Computed values

Task: estimate the DFT (r2SCAN) result for Li4CaIn8 (space group I4/mmm).
Answer: states at the Fermi level per eV per atom of its element (Ca 3d) 0.37, states at the Fermi level per eV per atom of its element (In 5s) 0.10 and states at the Fermi level per eV per atom of its element (In 5p) 0.35

Task: estimate the DFT (r2SCAN) result for SrIr2Si2 (space group P4/nmm).
Answer: states at the Fermi level per eV per atom of its element (Sr 4d) 0.35, states at the Fermi level per eV per atom of its element (Ir 5d) 0.37 and states at the Fermi level per eV per atom of its element (Si 3p) 0.32

Q: What does DFT (r2SCAN) give for Sc4Pt2AuZn (space group R-3m)?
A: The states at the Fermi level per eV per atom of its element (Sc 3d) is 0.66, the states at the Fermi level per eV per atom of its element (Pt 5d) is 0.21, the states at the Fermi level per eV per atom of its element (Au 5d) is 0.11 and the states at the Fermi level per eV per atom of its element (Zn 3d) is 0.011.

Q: What does DFT (r2SCAN) give for CaAu8Ga4 (space group I4/mmm)?
A: The states at the Fermi level per eV per atom of its element (Ca 3d) is 0.32, the states at the Fermi level per eV per atom of its element (Au 5d) is 0.097, the states at the Fermi level per eV per atom of its element (Ga 4s) is 0.11 and the states at the Fermi level per eV per atom of its element (Ga 4p) is 0.33.

Q: What does DFT (r2SCAN) give for Ti2CoB2 (space group P4/mbm)?
A: The states at the Fermi level per eV per atom of its element (Ti 3d) is 0.57, the states at the Fermi level per eV per atom of its element (Co 3d) is 0.40 and the states at the Fermi level per eV per atom of its element (B 2p) is 0.14.

Q: What does DFT (r2SCAN) give for LaNiCu2Ga (space group Imm2)?
A: The states at the Fermi level per eV per atom of its element (La 5d) is 0.58, the states at the Fermi level per eV per atom of its element (La 4f) is 0.098, the states at the Fermi level per eV per atom of its element (Ni 3d) is 0.51, the states at the Fermi level per eV per atom of its element (Cu 3d) is 0.11, the states at the Fermi level per eV per atom of its element (Ga 4s) is 0.058 and the states at the Fermi level per eV per atom of its element (Ga 4p) is 0.66.

Task: estimate the DFT (r2SCAN) result for Cr2B (space group C2/m).
Answer: states at the Fermi level per eV per atom of its element (Cr 3d) 0.93 and states at the Fermi level per eV per atom of its element (B 2p) 0.050

Q: What does r2SCAN+rVV10 give for BaZnAl (space group Cmcm)?
A: The states at the Fermi level per eV per atom of its element (Ba 5d) is 0.68, the states at the Fermi level per eV per atom of its element (Zn 3d) is 0.012 and the states at the Fermi level per eV per atom of its element (Al 3p) is 0.36.

Task: estimate the r2SCAN+rVV10 result for PdAuBi4 (space group P21/c).
Answer: states at the Fermi level per eV per atom of its element (Pd 4d) 0.23, states at the Fermi level per eV per atom of its element (Au 5d) 0.13, states at the Fermi level per eV per atom of its element (Bi 6s) 0.047 and states at the Fermi level per eV per atom of its element (Bi 6p) 0.59

Q: What does DFT (r2SCAN) give for Pd4Cu3Au (space group Pmma)?
A: The states at the Fermi level per eV per atom of its element (Pd 4d) is 0.65, the states at the Fermi level per eV per atom of its element (Cu 3d) is 0.17 and the states at the Fermi level per eV per atom of its element (Au 5d) is 0.23.

Task: estimate the DFT (r2SCAN) result for Ni7Ge4 (space group P-6m2).
Answer: states at the Fermi level per eV per atom of its element (Ni 3d) 0.72, states at the Fermi level per eV per atom of its element (Ge 4s) 0.045 and states at the Fermi level per eV per atom of its element (Ge 4p) 0.36

Q: What does DFT (r2SCAN) give for HoMnB4 (space group Pbam)?
A: The states at the Fermi level per eV per atom of its element (Ho 5d) is 0.25, the states at the Fermi level per eV per atom of its element (Mn 3d) is 0.92 and the states at the Fermi level per eV per atom of its element (B 2p) is 0.13.